Relaxed structures from a DFT study of Cu on Ga's site at the Ga core of the 30° Shockley partial in GaP (F-43m)

They can include metastable forms and reference structures, such as a clean host or a free molecule. Learned potentials proposed many of the starting structures, and made any amorphous part.

The defect in the dipole's cell (CuGa287P288, charge -2), relaxed in r2SCAN:
576
Lattice="20.6184 -18.908 0.9328 19.5518 18.908 -0.8187 0 0 15.4207" pbc="T T T"
P 12.016 9.056 -0.347
Ga 27.622 9.826 -0.274
P 16.535 5.897 -0.175
Ga 25.445 6.666 -0.196
P 18.74 9.033 -0.156
P 25.412 9.026 -0.2
Ga 14.26 9.852 -0.223
P 14.275 12.205 -0.198
P 21.073 2.738 -0.067
Ga 16.601 3.543 -0.111
Ga 23.294 3.523 -0.091
P 23.226 5.883 -0.144
Ga 18.767 6.677 -0.143
Ga 20.966 9.815 -0.15
P 20.967 12.174 -0.116
Ga 16.511 12.983 -0.125
Ga 23.186 12.957 -0.143
P 23.211 15.317 -0.07
Ga 21.186 0.379 0.044
P 16.571 15.338 -0.042
Ga 18.804 16.124 -0.017
P 12.472 -0.44 0.14
Ga 14.628 0.4 0.052
Ga 25.837 -2.758 0.225
Ga 12.493 -2.806 0.278
P 30.505 -3.416 0.367
Ga 10.315 -6.059 0.453
Ga 30.404 -5.762 0.462
P 10.346 -3.743 0.458
P 8.069 -6.739 0.572
Ga 5.86 -2.791 0.69
Cu 32.683 -2.718 0.817
P 5.906 -0.412 0.825
Ga 3.754 0.422 0.931
P 39.635 -0.413 1.063
Ga 37.416 0.372 1.123
P 4.057 2.772 1.157
Ga 6.325 3.546 1.219
P 32.871 -0.45 1.269
P 6.385 5.907 1.317
Ga 33.17 3.596 1.446
P 33.2 5.953 1.481
Ga 8.64 6.676 1.496
Ga 10.899 9.898 1.55
P 9.215 -0.6 1.617
P 10.986 2.7 1.623
P 30.955 2.89 1.615
Ga 28.763 6.723 1.613
P 28.744 9.073 1.633
Ga 13.214 3.538 1.731
P 13.163 5.897 1.656
P 26.563 5.896 1.723
Ga 15.402 6.687 1.737
P 15.385 9.043 1.716
Ga 24.301 9.808 1.737
P 17.726 2.746 1.84
P 24.411 2.741 1.839
Ga 19.953 3.528 1.849
Ga 26.626 3.529 1.775
P 19.887 5.886 1.792
Ga 22.112 6.667 1.783
P 22.081 9.027 1.773
Ga 17.619 9.828 1.769
P 17.633 12.185 1.803
P 24.295 12.167 1.766
Ga 19.859 12.969 1.822
P 28.915 -0.395 1.882
Ga 24.547 0.378 1.934
P 19.913 15.33 1.901
Ga 22.135 16.127 1.885
P 15.651 -0.399 2.032
P 22.327 -0.407 1.971
Ga 11.305 0.378 1.994
Ga 17.864 0.391 1.99
P 18.006 -16.154 2.127
Ga 20.221 -15.353 2.093
P 20.233 -3.545 2.106
Ga 15.778 -2.758 2.133
Ga 22.461 -2.765 2.107
P 20.293 -12.988 2.167
Ga 15.861 -12.185 2.225
Ga 22.522 -12.2 2.175
P 15.866 -9.825 2.247
P 22.548 -9.837 2.202
Ga 24.785 -9.051 2.242
Ga 18.087 -9.046 2.204
P 18.066 -6.686 2.187
P 24.779 -6.69 2.216
Ga 20.291 -5.904 2.17
P 13.572 -3.56 2.223
P 26.978 -3.531 2.192
Ga 29.246 -2.733 2.176
Ga 30.998 0.611 2.198
Ga 13.611 -5.921 2.264
Ga 27.02 -5.889 2.274
Ga 9.189 -2.888 2.309
P 29.284 -9.856 2.386
Ga 11.419 -9.077 2.374
P 11.403 -6.725 2.4
P 31.543 -6.642 2.421
Ga 6.956 -5.962 2.513
P 6.974 -3.608 2.563
Ga 7.212 0.393 2.632
Ga 33.795 -5.833 2.656
P 33.803 -3.504 2.653
Ga 36.039 -2.807 2.837
P 2.73 -0.41 2.863
Ga 0.524 0.395 2.919
P 36.328 -0.432 3.037
Ga 34.123 0.356 3.087
P 7.498 2.712 3.134
P 34.252 2.757 3.335
Ga 32.098 6.717 3.428
Ga 9.778 3.453 3.475
Ga 29.893 3.688 3.55
P 9.775 5.841 3.456
P 29.859 6.017 3.544
P 12.017 9.052 3.505
Ga 12.014 6.679 3.557
Ga 14.263 9.839 3.636
Ga 27.633 9.831 3.578
P 14.351 2.744 3.701
P 27.732 2.749 3.697
Ga 16.591 3.531 3.747
P 16.53 5.888 3.68
P 23.233 5.886 3.708
Ga 18.764 6.673 3.712
Ga 25.452 6.675 3.656
P 18.742 9.031 3.698
P 25.418 9.035 3.654
Ga 20.969 9.817 3.705
P 14.281 12.193 3.656
P 20.98 12.179 3.737
Ga 16.515 12.976 3.737
Ga 23.202 12.967 3.711
Ga 27.823 0.358 3.815
P 21.079 2.741 3.785
Ga 23.297 3.524 3.76
P 16.579 15.333 3.822
P 23.256 15.333 3.78
Ga 18.805 16.124 3.847
P 19.006 -0.404 3.909
P 25.614 -0.409 3.901
Ga 14.476 0.395 3.93
Ga 21.216 0.383 3.889
P 21.329 -16.142 4.014
Ga 23.564 -15.342 4.023
Ga 19.116 -2.761 4.024
P 12.231 -0.415 4.039
Ga 16.898 -15.353 4.069
P 16.963 -12.983 4.136
P 23.64 -12.981 4.106
Ga 19.181 -12.197 4.102
P 19.198 -9.833 4.129
Ga 21.426 -9.05 4.125
P 21.41 -6.689 4.107
Ga 16.953 -5.907 4.117
Ga 23.646 -5.909 4.128
P 23.587 -3.55 4.058
P 16.9 -3.548 4.056
Ga 12.439 -2.77 4.137
Ga 25.825 -2.762 4.081
Ga 25.882 -12.196 4.167
P 25.917 -9.831 4.183
Ga 14.757 -9.053 4.187
P 14.737 -6.696 4.177
P 28.177 -6.661 4.232
P 30.456 -3.439 4.216
P 12.545 -9.844 4.27
Ga 28.164 -9.034 4.284
Ga 10.26 -5.903 4.316
Ga 30.428 -5.816 4.311
P 10.221 -3.51 4.328
P 8.061 -6.721 4.427
Ga 5.932 -2.79 4.538
Ga 32.782 -2.758 4.617
P 6.186 -0.422 4.634
Ga 31.023 0.613 4.69
Ga 3.935 0.395 4.752
P 39.577 -0.411 4.937
Ga 37.366 0.386 4.995
P 4.088 2.759 5.002
P 33.071 -0.421 5.067
Ga 6.344 3.534 5.059
P 6.395 5.9 5.161
Ga 33.189 3.604 5.277
P 33.206 5.957 5.339
Ga 8.645 6.672 5.344
P 30.993 2.861 5.426
Ga 10.901 9.876 5.406
P 10.943 2.676 5.503
P 13.151 5.879 5.515
Ga 28.757 6.733 5.493
P 28.741 9.08 5.498
Ga 13.194 3.513 5.596
Ga 26.616 3.533 5.611
P 19.889 5.885 5.645
P 26.558 5.9 5.58
Ga 15.397 6.669 5.594
Ga 22.114 6.665 5.636
P 15.387 9.027 5.571
P 22.081 9.024 5.628
Ga 17.622 9.816 5.624
Ga 24.301 9.803 5.592
P 24.291 12.161 5.626
P 29.075 -0.345 5.724
P 17.731 2.745 5.691
P 24.403 2.742 5.695
Ga 19.957 3.527 5.702
P 17.643 12.175 5.655
Ga 19.869 12.966 5.674
P 19.929 15.328 5.749
Ga 22.149 16.132 5.727
P 15.672 -0.404 5.829
P 22.305 -0.409 5.842
Ga 17.879 0.39 5.81
Ga 24.514 0.379 5.814
P 17.995 -16.147 5.984
Ga 20.216 -15.348 5.95
P 20.29 -12.984 6.022
Ga 22.519 -12.192 6.032
P 18.064 -6.686 6.048
Ga 20.289 -5.906 6.029
P 13.574 -3.566 6.044
P 20.229 -3.547 5.968
P 27.002 -3.518 6.043
Ga 15.779 -2.763 5.971
Ga 22.456 -2.766 5.966
Ga 11.175 0.369 6.044
Ga 15.867 -12.184 6.079
P 15.868 -9.825 6.107
P 22.55 -9.83 6.057
Ga 18.087 -9.046 6.062
Ga 24.789 -9.044 6.099
P 24.788 -6.681 6.071
Ga 13.615 -5.925 6.104
Ga 27.034 -5.882 6.133
Ga 29.256 -2.686 6.064
P 29.284 -9.859 6.239
Ga 11.418 -9.081 6.197
P 11.406 -6.73 6.192
P 31.537 -6.658 6.289
Ga 6.95 -5.973 6.38
Ga 9.157 -2.886 6.377
Ga 33.793 -5.9 6.511
P 6.951 -3.624 6.456
P 33.83 -3.541 6.613
Ga 36.087 -2.776 6.693
P 2.764 -0.403 6.654
Ga 0.554 0.398 6.727
Ga 7.08 0.41 6.686
P 36.267 -0.407 6.93
Ga 34.045 0.405 7.041
P 7.46 2.739 7.011
P 9.156 -0.594 7.063
P 34.234 2.778 7.196
Ga 9.755 3.471 7.345
P 9.767 5.852 7.314
Ga 32.089 6.722 7.283
Ga 29.903 3.581 7.382
P 29.874 5.946 7.388
Ga 12.012 6.675 7.414
P 12.017 9.048 7.363
Ga 27.621 9.826 7.437
P 27.715 2.764 7.542
P 16.538 5.891 7.536
Ga 25.444 6.665 7.515
P 25.412 9.026 7.511
Ga 14.266 9.827 7.486
P 14.289 12.187 7.51
Ga 27.895 0.405 7.617
P 14.374 2.743 7.554
P 21.073 2.739 7.643
Ga 16.602 3.538 7.599
Ga 23.293 3.523 7.618
P 23.225 5.883 7.566
Ga 18.769 6.673 7.567
P 18.743 9.029 7.554
Ga 20.969 9.812 7.56
P 20.973 12.172 7.594
Ga 16.53 12.969 7.585
Ga 23.19 12.956 7.567
P 23.216 15.317 7.64
P 25.671 -0.397 7.729
P 16.596 15.329 7.671
Ga 18.831 16.126 7.696
P 18.966 -0.402 7.772
Ga 14.628 0.399 7.762
Ga 21.185 0.38 7.754
P 21.339 -16.142 7.86
Ga 16.899 -15.355 7.931
Ga 23.574 -15.345 7.867
P 16.882 -3.544 7.914
P 23.6 -3.545 7.909
Ga 19.101 -2.759 7.88
Ga 25.84 -2.753 7.935
P 12.472 -0.44 7.851
P 16.959 -12.986 7.994
P 23.643 -12.983 7.952
Ga 19.18 -12.2 7.96
Ga 25.888 -12.206 8.016
P 19.201 -9.835 7.985
P 25.918 -9.838 8.037
Ga 14.746 -9.052 8.043
Ga 21.428 -9.049 7.982
P 14.721 -6.691 8.034
P 21.416 -6.688 7.961
Ga 16.94 -5.905 7.973
Ga 23.651 -5.905 7.983
Ga 12.492 -2.807 7.988
P 12.525 -9.826 8.126
Ga 28.163 -9.043 8.142
P 28.173 -6.668 8.093
P 30.43 -3.448 8.094
Ga 10.314 -6.059 8.163
Ga 30.42 -5.831 8.184
P 10.345 -3.743 8.168
P 8.069 -6.738 8.283
Ga 5.864 -2.79 8.4
Ga 32.707 -2.711 8.536
P 5.906 -0.412 8.536
Ga 3.755 0.423 8.642
P 39.642 -0.411 8.775
Ga 37.429 0.384 8.835
P 32.875 -0.362 8.949
P 4.057 2.772 8.868
Ga 6.326 3.545 8.929
P 6.385 5.906 9.028
Ga 33.168 3.59 9.157
P 33.198 5.946 9.191
Ga 8.64 6.67 9.208
P 9.215 -0.601 9.327
P 10.986 2.699 9.334
P 30.955 2.876 9.323
Ga 28.762 6.721 9.324
P 28.743 9.072 9.344
Ga 10.899 9.87 9.267
Ga 13.214 3.535 9.442
P 13.163 5.894 9.367
P 26.562 5.895 9.434
Ga 15.404 6.678 9.447
P 15.39 9.034 9.426
Ga 24.302 9.808 9.448
P 24.41 2.741 9.549
Ga 26.624 3.528 9.487
P 19.887 5.885 9.503
Ga 22.112 6.667 9.494
P 22.081 9.026 9.485
Ga 17.624 9.821 9.479
P 17.64 12.179 9.515
P 24.296 12.167 9.478
Ga 19.867 12.967 9.532
P 28.891 -0.402 9.595
Ga 24.543 0.379 9.647
P 17.726 2.744 9.551
Ga 19.953 3.527 9.56
P 19.923 15.328 9.614
Ga 22.143 16.127 9.595
P 15.65 -0.399 9.743
P 22.325 -0.407 9.681
Ga 11.305 0.377 9.704
Ga 17.864 0.39 9.701
P 18.008 -16.149 9.837
Ga 20.227 -15.351 9.803
P 20.231 -3.546 9.814
Ga 15.777 -2.758 9.843
Ga 22.459 -2.765 9.816
P 20.294 -12.987 9.877
Ga 15.861 -12.19 9.936
Ga 22.523 -12.2 9.886
P 22.549 -9.837 9.912
Ga 18.085 -9.049 9.914
P 18.064 -6.688 9.897
P 24.779 -6.691 9.926
Ga 20.289 -5.906 9.88
P 13.571 -3.561 9.933
P 26.978 -3.537 9.905
P 15.865 -9.83 9.958
Ga 24.786 -9.052 9.954
Ga 13.611 -5.922 9.975
Ga 27.022 -5.897 9.998
Ga 9.19 -2.889 10.02
Ga 29.226 -2.723 9.964
Ga 30.948 0.614 9.967
P 29.281 -9.861 10.099
Ga 11.418 -9.077 10.084
P 11.403 -6.725 10.111
P 31.537 -6.664 10.151
Ga 6.956 -5.961 10.224
P 6.975 -3.608 10.275
Ga 7.212 0.392 10.343
Ga 33.796 -5.908 10.364
P 33.836 -3.551 10.445
Ga 36.1 -2.791 10.544
P 2.729 -0.41 10.575
Ga 0.524 0.396 10.636
P 36.337 -0.427 10.747
P 7.498 2.711 10.844
Ga 34.136 0.342 10.864
P 34.247 2.744 11.045
Ga 32.097 6.714 11.139
Ga 9.778 3.451 11.186
P 9.774 5.838 11.168
P 12.016 9.047 11.222
Ga 29.892 3.68 11.265
P 29.859 6.01 11.252
Ga 12.014 6.674 11.27
Ga 14.262 9.834 11.339
Ga 27.633 9.831 11.289
P 14.351 2.744 11.412
P 27.73 2.745 11.408
P 16.53 5.888 11.393
P 23.232 5.886 11.42
Ga 18.763 6.672 11.424
Ga 25.451 6.675 11.367
P 18.742 9.031 11.41
P 25.418 9.035 11.365
Ga 20.969 9.817 11.416
P 14.281 12.187 11.369
P 20.98 12.179 11.449
Ga 16.515 12.974 11.442
Ga 23.202 12.967 11.422
Ga 27.814 0.355 11.546
P 21.078 2.74 11.496
Ga 16.591 3.531 11.459
Ga 23.296 3.524 11.472
P 16.575 15.33 11.54
P 23.257 15.333 11.493
P 19.005 -0.404 11.62
P 25.607 -0.412 11.612
Ga 14.476 0.395 11.641
Ga 21.215 0.383 11.601
Ga 18.803 16.122 11.553
P 21.329 -16.142 11.726
Ga 23.565 -15.343 11.735
Ga 19.115 -2.762 11.734
P 12.231 -0.415 11.75
Ga 16.899 -15.361 11.785
P 16.959 -12.99 11.848
P 23.639 -12.982 11.817
Ga 19.178 -12.202 11.813
P 19.196 -9.837 11.839
Ga 21.424 -9.052 11.836
P 21.408 -6.692 11.816
Ga 16.952 -5.908 11.827
Ga 23.642 -5.911 11.84
P 23.583 -3.553 11.764
P 16.9 -3.549 11.766
Ga 12.439 -2.77 11.848
Ga 25.82 -2.766 11.802
Ga 25.881 -12.198 11.879
P 25.916 -9.833 11.895
Ga 14.757 -9.055 11.897
P 14.736 -6.698 11.886
P 28.175 -6.665 11.95
P 12.544 -9.847 11.98
Ga 28.162 -9.037 12.002
Ga 10.259 -5.902 12.027
Ga 30.425 -5.823 12.05
P 10.221 -3.509 12.039
P 30.447 -3.442 11.958
P 8.061 -6.72 12.138
Ga 5.933 -2.79 12.25
P 6.186 -0.422 12.345
Ga 32.769 -2.771 12.428
Ga 3.935 0.395 12.464
Ga 31.018 0.596 12.451
P 39.57 -0.414 12.648
Ga 37.356 0.38 12.737
P 4.087 2.758 12.713
P 33.068 -0.429 12.812
Ga 6.343 3.534 12.77
P 6.394 5.899 12.872
Ga 33.189 3.595 13.001
P 33.205 5.951 13.047
P 30.991 2.856 13.142
Ga 8.643 6.673 13.056
Ga 10.897 9.889 13.121
P 10.943 2.676 13.214
P 13.15 5.88 13.228
Ga 28.757 6.732 13.202
P 28.741 9.079 13.206
Ga 13.194 3.514 13.307
Ga 26.616 3.533 13.325
P 26.558 5.899 13.289
Ga 15.394 6.677 13.304
Ga 22.113 6.666 13.347
P 15.381 9.036 13.282
P 22.08 9.025 13.339
Ga 17.618 9.822 13.334
Ga 24.3 9.804 13.303
P 24.289 12.161 13.338
P 29.065 -0.372 13.438
P 17.731 2.746 13.402
P 24.403 2.74 13.406
Ga 19.956 3.528 13.413
P 19.888 5.886 13.357
P 17.635 12.179 13.368
Ga 19.861 12.968 13.384
Ga 22.142 16.131 13.437
P 15.672 -0.404 13.54
Ga 17.879 0.391 13.522
Ga 24.515 0.378 13.53
P 19.92 15.329 13.461
P 22.304 -0.41 13.553
P 17.992 -16.151 13.7
Ga 20.213 -15.351 13.663
P 20.288 -12.986 13.734
Ga 22.517 -12.194 13.743
Ga 20.288 -5.907 13.739
P 20.228 -3.548 13.677
P 26.991 -3.522 13.749
Ga 15.78 -2.763 13.682
Ga 22.456 -2.767 13.676
Ga 15.865 -12.187 13.792
P 15.867 -9.827 13.817
P 22.547 -9.833 13.767
Ga 18.086 -9.047 13.773
Ga 24.785 -9.047 13.811
P 18.063 -6.687 13.758
P 24.781 -6.686 13.78
Ga 13.616 -5.926 13.814
P 13.575 -3.566 13.754
Ga 11.175 0.37 13.755
Ga 11.419 -9.081 13.906
P 11.406 -6.73 13.902
Ga 27.025 -5.884 13.853
Ga 29.26 -2.724 13.856
P 29.283 -9.86 13.952
P 31.539 -6.654 14.011
Ga 6.949 -5.973 14.091
Ga 9.157 -2.886 14.088
Ga 33.793 -5.846 14.215
P 6.95 -3.624 14.168
P 33.772 -3.53 14.397
Ga 36.011 -2.798 14.401
P 2.761 -0.404 14.364
Ga 0.549 0.394 14.44
Ga 7.081 0.41 14.397
P 36.24 -0.42 14.648
P 7.461 2.739 14.722
P 9.156 -0.593 14.774
Ga 34.01 0.391 14.838
P 34.237 2.778 14.911
P 9.767 5.854 15.025
Ga 32.09 6.722 14.993
Ga 9.755 3.474 15.055
Ga 29.902 3.586 15.099
P 29.874 5.949 15.096
Ga 12.01 6.684 15.125
Ga 27.904 0.403 15.336
P 14.374 2.744 15.265
P 27.716 2.764 15.252
P 25.675 -0.399 15.44
P 18.967 -0.402 15.483
P 21.336 -16.145 15.571
Ga 16.893 -15.352 15.647
Ga 23.571 -15.347 15.578
P 16.883 -3.544 15.624
P 23.596 -3.545 15.619
Ga 19.103 -2.759 15.591
P 16.961 -12.983 15.706
P 23.64 -12.986 15.663
Ga 19.179 -12.197 15.671
Ga 25.884 -12.209 15.727
P 19.201 -9.834 15.695
P 25.914 -9.843 15.747
Ga 21.428 -9.049 15.693
P 14.722 -6.69 15.744
P 21.414 -6.688 15.672
Ga 16.941 -5.904 15.684
Ga 23.649 -5.905 15.693
P 12.526 -9.825 15.835
Ga 14.747 -9.051 15.753
P 28.17 -6.672 15.8
Ga 28.156 -9.038 15.852
